Simulation summary

1. ordered SrNa<sub>2</sub>Se<sub>1.5</sub>S<sub>0.5</sub> (Cm, #8): PBEsol density 3.371 g/cm³, mean distance to the nearest neighbour 2.862 Å, lattice constant a 16.75 Å, lattice constant b 4.540 Å, lattice constant c 7.866 Å, β of the conventional cell 118.0 °
2. Bi<sub>3</sub>Sb<sub>3</sub>Te<sub>8</sub> (C2/m, #12): r2SCAN density 6.856 g/cm³, mean distance to the nearest neighbour 3.098 Å, β of the conventional cell 125.7 °, mean distance from Bi to its 6 nearest neighbours 3.158 Å, mean distance from Sb to its 6 nearest neighbours 3.113 Å
3. TiSb<sub>4</sub> (Cmmm, #65): PBEsol density 6.863 g/cm³, mean distance to the nearest neighbour 2.872 Å, lattice constant a 6.459 Å, lattice constant b 12.74 Å, lattice constant c 3.146 Å, mean distance from Sb to its 2 nearest neighbours 2.872 Å
4. Mg<sub>4</sub>In<sub>2</sub>AsPN<sub>8</sub> (Pm, #6): r2SCAN density 4.591 g/cm³, mean distance to the nearest neighbour 1.860 Å, lattice constant a 5.280 Å, lattice constant b 6.525 Å, lattice constant c 5.720 Å, β of the conventional cell 90.15 °
5. ordered Sn<sub>0.25</sub>Si<sub>0.75</sub>AsS (P1, #1): HSE06+D3 density 3.466 g/cm³, mean distance to the nearest neighbour 2.256 Å, lattice constant a 6.422 Å, lattice constant b 7.166 Å, lattice constant c 7.533 Å, mean distance from Si to its 4 nearest neighbours 2.275 Å
6. Ga<sub>4</sub>Al<sub>2</sub>N<sub>3</sub>As<sub>3</sub> (R3, #146): r2SCAN density 5.078 g/cm³, mean distance to the nearest neighbour 2.090 Å, lattice constant a 6.151 Å, lattice constant c 17.95 Å, mean distance from As to its 4 nearest neighbours 2.359 Å
7. Sc<sub>2</sub>MnCo<sub>2</sub>Al (C2/m, #12): PBEsol density 5.645 g/cm³, mean distance to the nearest neighbour 2.559 Å, lattice constant a 8.376 Å, lattice constant b 5.028 Å, lattice constant c 5.015 Å, β of the conventional cell 126.2 °
8. TiCo<sub>2</sub>Ga<sub>3</sub> (Cmcm, #63): r2SCAN density 7.527 g/cm³, mean distance to the nearest neighbour 2.416 Å, lattice constant a 8.302 Å, lattice constant b 7.800 Å, lattice constant c 5.109 Å, mean distance from Ti to its 15 nearest neighbours 2.895 Å
9. Ni<sub>2</sub>Ge (P-62m, #189): r2SCAN density 9.009 g/cm³, mean distance to the nearest neighbour 2.369 Å, lattice constant a 6.495 Å, lattice constant c 2.876 Å, mean distance from Ni to its 4 nearest neighbours 2.413 Å
10. Ac<sub>4</sub>Cu<sub>4</sub>O<sub>4</sub>SeS<sub>3</sub> (I4mm, #107): HSE06 density 7.853 g/cm³, mean distance to the nearest neighbour 2.440 Å, lattice constant a 5.811 Å, lattice constant c 17.55 Å, mean distance from S to its 4 nearest neighbours 2.431 Å, mean distance from Se to its 4 nearest neighbours 2.558 Å
11. NiPd3Al4Pb4 (P-43m): r2SCAN density 8.873 g/cm³, mean distance to the nearest neighbour 2.663 Å, lattice constant a 6.266 Å, mean distance from Ni to its 8 nearest neighbours 2.659 Å, mean distance from Pd to its 8 nearest neighbours 2.732 Å
12. BaCaPt<sub>3</sub>Cu (R3m, #160): r2SCAN density 11.73 g/cm³, mean distance to the nearest neighbour 2.827 Å, mean distance from Ca to its 16 nearest neighbours 3.256 Å, mean distance from Ba to its 16 nearest neighbours 3.258 Å
13. Cs<sub>2</sub>LiAgBr<sub>3</sub>Cl (P4mm, #99): HSE06 density 3.916 g/cm³, mean distance to the nearest neighbour 2.826 Å, lattice constant a 5.246 Å, lattice constant c 10.10 Å, mean distance from Br to its nearest neighbour 2.727 Å, mean distance from Cl to its nearest neighbour 2.307 Å
14. Rb<sub>3</sub>K<sub>3</sub>Cd<sub>6</sub>As<sub>5</sub>P (P31m, #157): HSE06 density 4.305 g/cm³, mean distance to the nearest neighbour 2.961 Å, lattice constant a 7.844 Å, lattice constant c 10.52 Å, mean distance from P to its 3 nearest neighbours 2.553 Å, mean distance from As to its 3 nearest neighbours 2.628 Å
15. Cs4AsP5 (Cm): HSE06 density 3.378 g/cm³, mean distance to the nearest neighbour 2.753 Å, lattice constant a 9.555 Å, lattice constant b 10.18 Å, lattice constant c 9.025 Å, β of the conventional cell 121.4 °
16. FeCd6 (Cmcm): r2SCAN density 8.465 g/cm³, mean distance to the nearest neighbour 2.778 Å, lattice constant a 8.379 Å, lattice constant b 7.366 Å, lattice constant c 9.285 Å, mean distance from Cd to its 11 nearest neighbours 3.082 Å
17. MgYRh<sub>2</sub>SnSi (C2/m, #12): r2SCAN density 7.026 g/cm³, mean distance to the nearest neighbour 2.590 Å, lattice constant a 15.41 Å, lattice constant b 4.267 Å, lattice constant c 7.566 Å, β of the conventional cell 117.7 °
18. La<sub>4</sub>Co<sub>3</sub>PdGe<sub>4</sub>N<sub>4</sub> (I-42m, #121): r2SCAN density 7.575 g/cm³, mean distance to the nearest neighbour 2.152 Å, lattice constant a 5.488 Å, lattice constant c 17.26 Å, mean distance from Pd to its 8 nearest neighbours 2.585 Å, mean distance from Co to its 8 nearest neighbours 2.529 Å
19. ordered Zn<sub>2</sub>Si<sub>2</sub>Bi<sub>3</sub>Sb<sub>0.5</sub>P<sub>0.5</sub> (P1, #1): PBEsol density 6.604 g/cm³, mean distance to the nearest neighbour 2.537 Å, lattice constant a 7.342 Å, lattice constant b 7.420 Å, lattice constant c 8.656 Å, mean distance from Sb to its 4 nearest neighbours 2.577 Å
20. ordered Zn<sub>0.375</sub>Hg<sub>0.625</sub>Se<sub>0.5</sub>Te<sub>0.5</sub> (P1, #1): r2SCAN density 7.089 g/cm³, mean distance to the nearest neighbour 2.579 Å, lattice constant a 6.188 Å, lattice constant b 6.234 Å, lattice constant c 13.04 Å, mean distance from Hg to its 4 nearest neighbours 2.756 Å
21. Y<sub>2</sub>Pd<sub>5</sub>PtSi (Cm, #8): r2SCAN density 9.822 g/cm³, mean distance to the nearest neighbour 2.493 Å, lattice constant a 9.837 Å, lattice constant b 5.688 Å, lattice constant c 6.506 Å, β of the conventional cell 119.9 °
22. ordered LuSe<sub>0.25</sub>S<sub>0.75</sub> (Pm-3m, #221): r2SCAN density 9.093 g/cm³, mean distance to the nearest neighbour 2.713 Å, lattice constant a 5.426 Å, mean distance from S to its 6 nearest neighbours 2.713 Å, mean distance from Se to its 6 nearest neighbours 2.713 Å
23. Nb4NiCu3 (Pmm2): r2SCAN density 8.642 g/cm³, mean distance to the nearest neighbour 2.613 Å, lattice constant a 2.984 Å, lattice constant b 6.952 Å, lattice constant c 5.752 Å, mean distance from Nb to its 14 nearest neighbours 2.916 Å
24. Sr<sub>4</sub>PSbICl (P2/m, #10): HSE06 density 3.847 g/cm³, mean distance to the nearest neighbour 3.171 Å, lattice constant a 8.146 Å, lattice constant b 4.644 Å, lattice constant c 8.109 Å, β of the conventional cell 110.5 °
25. Li4Si2Se3S3 (P1): PBEsol density 2.770 g/cm³, mean distance to the nearest neighbour 2.262 Å, lattice constant a 5.933 Å, lattice constant b 6.944 Å, lattice constant c 6.956 Å, mean distance from S to its nearest neighbour 2.153 Å
26. MoCo<sub>2</sub>Ni (Fmmm, #69): r2SCAN density 9.958 g/cm³, mean distance to the nearest neighbour 2.511 Å, mean distance from Mo to its 12 nearest neighbours 2.524 Å
27. FePd4Co4 (C2/m): PBEsol density 10.50 g/cm³, mean distance to the nearest neighbour 2.512 Å, lattice constant a 8.211 Å, lattice constant b 3.719 Å, lattice constant c 7.798 Å, β of the conventional cell 107.6 °
28. ordered FeCoSi<sub>0.5</sub>Ge<sub>0.5</sub> (Pmn2<sub>1</sub>, #31): r2SCAN density 7.911 g/cm³, mean distance to the nearest neighbour 2.363 Å, lattice constant a 3.892 Å, lattice constant b 4.950 Å, lattice constant c 7.197 Å, mean distance from Si to its 10 nearest neighbours 2.481 Å
29. Si<sub>3</sub>CO<sub>8</sub> (C2, #5): r2SCAN density 2.211 g/cm³, mean distance to the nearest neighbour 1.519 Å, lattice constant a 7.026 Å, lattice constant b 11.16 Å, lattice constant c 4.646 Å, β of the conventional cell 112.4 °
30. perovskite BaSnO<sub>3</sub>: HSE06 density 7.211 g/cm³, mean distance to the nearest neighbour 2.231 Å, mean distance from Sn to its 6 nearest neighbours 2.061 Å; vs measured: density = 7.23 g/cm³ (cubic, calculated from lattice constant)
31. Hf4SiGe3 (Pm-3m): r2SCAN density 10.18 g/cm³, mean distance to the nearest neighbour 2.695 Å, lattice constant a 5.391 Å, mean distance from Si to its 6 nearest neighbours 2.695 Å, mean distance from Ge to its 6 nearest neighbours 2.695 Å
32. Cs<sub>2</sub>InBr<sub>2</sub>Cl<sub>3</sub> (Fmm2, #42): r2SCAN density 3.471 g/cm³, mean distance to the nearest neighbour 2.793 Å, lattice constant a 10.97 Å, lattice constant b 11.15 Å, lattice constant c 10.11 Å, mean distance from Cl to its nearest neighbour 2.459 Å